DFT results

Crystal, Symmetry, Case, Functional, Result
Ru3Sb (ruthenium antimonide), Pm-3m, "(111) face, t_film = 6.8 Å", RPBE, N(E) within ~0.2 eV of E_F 1.600 states/eV per atom
gold, -, "(111) thin film, ≈12 Å thick, Au → Ag substitution at the outermost Au sites", vdW-DF-cx, N(E) within ~0.2 eV of E_F 0.289 states/eV per atom
ordered Cd0.5Zn0.5Se(11-20), R3m, t_film = 4.1 Å, LDA, ionization energy 5.9 eV
ZrTaS4 (zirconium tantalum sulfide), P2/m, "two-dimensional (2D) nanosheet, 1-layer-thick film", LDA, N(E) within ~0.2 eV of E_F 0.355 states/eV per atom